At the LDA level, the barium scandium copper selenide BaScCuSe3 (Cmcm) (remark: doubtful: it includes the strain energy of another functional's geometry) shows a formation enthalpy of -1.53 eV/atom. At the GGA-PBEsol level, a Cu-on-Au substitution in Ta4AuSiC2 (P-6m2) (substitution level 1/4) shows an energy of substitution of 0.84 eV. According to vdW-DF-C09, neutral antisite La on the Au sublattice in LaAuIn5 intermetallic (P4/mmm) (28-atom supercell, elemental reference states) (remark: doubtful: it includes the strain energy of another functional's geometry) has a ΔEf of 2.25 eV. According to HSE, Rh6Bi3Te8Se (P1) (short dopant–dopant distance) (remark: doubtful: it includes the strain energy of another functional's geometry) has an E_int of the pair (< 0 for attraction) of 0.044 eV.